Computed values

Formula & Space group & Case & Method & Density of states within about 0.4 eV of the Fermi level [states/eV per atom] \\
\hline
Sr2Au4InSi3 (strontium gold indium silicide) & P-4m2 & - & DFT-HSE06 & 0.316 \\
La-Pt compound La3Pt4 & R-3 & palladium atom occupying a platinum lattice site (Pd(Pt)) (site 2 of 3), site fraction 1/16 & AM05 & 0.506 \\